DFT results

Task: estimate the transition-state theory on optB88-vdW//r2SCAN+rVV10 (no better than guessing on published processes) result for the initial uptake of RuO4 after the inhibitor acetic acid (100 Pa; a layer with a one-molecule gap in each cell wherever it stays) on clean Ru(0001) vs. amorphous SiO2 with 4.1 OH/nm² (P_prec = 10 Pa) (remark: r2SCAN+rVV10 missed its lab check on sticking probabilities; first steps on ideal surfaces, not a film's selectivity; one patch of a glass that a learned potential made; the slab has a lower form; this approach missed its lab check on selectivity; uptake on Ru(0001) is rough).
Answer: log10 of the ratio of the uptake rate on Ru(0001) to that on SiO2 at 150 °C 13.4